non-crystalline InGaZnO$_4$, O atom (bonded to 2 In and 1 Ga; 2.89 Å from the defect) at interstitial H (charge +1; as a hydroxyl; nearest metals Zn at 2.3 Å, In at 2.5 Å, In at 2.6 Å, Ga at 2.8 Å and Zn at 3.0 Å) / DFT (r2SCAN) (remark: not checked against measurements; a learned potential made the glass; without the cell's charged background, about 0.2 eV higher per unit of positive charge; with the core hole its sign may differ) / initial-state O 1s core-level binding energy shift relative to the O average in the defect-free film 0.14 eV / initial-state O 1s core-level binding energy shift relative to the same atom in the defect-free structure 0.04 eV